First-principles data

We ran optB88-vdW on a neutral Ca-on-Sn antisite in Ca2ZnSn (P4/mmm) (32-atom cell) and found that its DOS near EF (about ±0.4 eV) is 0.454 states/eV per atom.
When chlorine substituting for phosphorus in Cr₆AlP (Pm-3, cubic) (1 in 4) is calculated with MS-PBEl, the DOS near EF (about ±0.4 eV) is 0.743 states/eV per atom.
When MnPd6Ni (P4/mmm) is calculated with vdW-DF-cx, the DOS near EF (about ±0.4 eV) is 1.337 states/eV per atom, the spin polarization near EF is -20.68 % and the highest spin moment of any atom is 3.865 μB.
We ran vdW-DF-C09 on Ta7Nb5 (Cmmm) and found that its DOS near EF (about ±0.4 eV) is 1.373 states/eV per atom.